DFT results

Q: What does r²SCAN+rVV10//rev-vdW-DF2 give for the reaction Ni2Al3(s) + Ni(CH2CHCH2)Cp(g) → 3 NiAl(s) + 11/2 C(s) + 5/2 CH4(g) (remark: this method missed its lab check, putting depositions too far uphill)?
A: The electronic reaction energy is -5.39 eV, the reaction free energy with each gas at 1 bar (200 °C) is -6.18 eV, the reaction free energy with each gas at 1 bar (300 °C) is -6.33 eV and the reaction free energy with each gas at 1 bar (400 °C) is -6.47 eV.

Task: estimate the r2SCAN meta-GGA result for Rh_i in amorphous TiSi2O6 (total charge 0, sample mean over the set of cells) (remark: not checked against measurements; a learned potential made the glass).
Answer: barrier to migrate 10 Å from its lowest site 1.06 eV

Task: estimate the DD-PBE0 on HSE06 geometries result for a Hg-on-Ga substitution (Hg_Ga) in GaN (charge 0, spin 1/2, about Cs symmetry, nucleus: Ga with 4 N at 1.93 to 1.94 Å, 1.94 Å from the atom with the most spin, mean of 2 alike) (remark: the isotropic part lacks core polarization).
Answer: isotropic ⁶⁹Ga hyperfine coupling a -82.1 MHz and axial ⁶⁹Ga hyperfine coupling b (A∥ = a + 2b) 1.17 MHz

Task: estimate the optB88-vdW on rev-vdW-DF2 geometries result for an ordered monolayer of the alkene C14H28 (C-H* + R-CH=CH2 → C-CH2CH2R*, R = dodecyl) on H-terminated diamond(111), with one H on each top C atom (remark: this kind of calculation missed its lab check).
Answer: packing density with the lowest energy per molecule (out of 3.65, 4.56 and 5.21) 4.56 molecules/nm²

Task: estimate the LDA + Landauer transport result for Co substituting for Ru at the Σ9 (221)[1-10] symmetric tilt grain boundary in CsCl-type RuAl (1.25 solute atoms per nm²) (remark: the same calculation in r2SCAN missed its lab check on pure metals' clean boundaries; what a magnetic solute adds depends strongly on the functional; may not be converged).
Answer: specific resistance of one spin channel alone (spin up) 1.95 fΩ m² and specific resistance of one spin channel alone (spin down) 1.71 fΩ m²

Task: estimate the r2SCAN meta-GGA result for the 11 O atoms (those within 4 Å of the defect) at an O vacancy holding one H (charge -1; as H on metal; the missing O was bonded to 3 In; nearest metals In at 1.9 Å, In at 2.2 Å, In at 2.2 Å, Zn at 3.5 Å and Zn at 3.5 Å) in amorphous In-Ga-Zn-O (In:Ga:Zn = 3:1:2) (remark: not checked against measurements; a learned potential made the glass; it may ionize in a larger cell; metals trap two of the electrons, and in HSE06 such forms are almost never as stable as charge +1; includes a lasting rearrangement of the glass; without the cell's charged background, about 0.2 eV higher per unit of positive charge).
Answer: mean initial-state O 1s binding-energy shift (relative to the same atoms without the defect) 0.02 eV

Task: estimate the RPBE result for a regular Si-O bond near the interface of SiO2 on the polar faces of 4H-SiC (model 3) (0.2 Å into the amorphous SiO2 from interface 1, the Si face, (0001), of 4H-SiC against SiO2, total charge 0, reaction: Si-O + HF → Si-F + H-O) (remark: one path at one site in one model; not checked against measurements).
Answer: energy of the initial state relative to the neutral site alone and HF in the gas 0.32 eV, energy of the transition state relative to the neutral site alone and HF in the gas 1.07 eV and energy of the final state relative to the neutral site alone and HF in the gas -0.57 eV

Q: What does PBEsol on HSE06 geometries give for N on O's site next to Zn on In's site in bixbyite In2O3 (Ia-3) (charge -1, spin 1/2, on the In site with 6 O at a mean 2.19 Å, about C1 symmetry, nucleus: In with 1 N at 2.16 Å and 5 O at 2.18 to 2.24 Å, 2.16 Å from the atom with the most spin) (remark: the sign means little, as η is near 1)?
A: The quadrupole coupling eQVzz/h of ¹¹⁵In is -170 MHz.